Computed values

[DFT-HSE06] diamond cubic silicon, Ge_Si-V_Si pair, charge -1, spin 3/2, about C3v symmetry, nucleus: Si with 3 Si at 2.35 to 2.37 Å and 1 Ge at 2.44 Å, 4.37 Å from the atom with the most spin, mean of 3 alike (remark: the ground state is unsure; the isotropic part lacks core polarization): ²⁹Si HFC A_xx (principal value of smallest magnitude) = -10.1 MHz, median-magnitude eigenvalue of A(²⁹Si) = -10.6 MHz, ²⁹Si A-tensor eigenvalue of greatest magnitude = -17.4 MHz